First-principles data

r2SCAN meta-GGA run on Sc6CrSb2 [P-62m] finished: interband ε2 (3 eV) = 11, interband ε2 (5 eV) = 7.8
r2SCAN meta-GGA run on Cu3Au8Zn2 [Cmmm] finished: interband ε2 (3 eV) = 8.0, interband ε2 (5 eV) = 4.6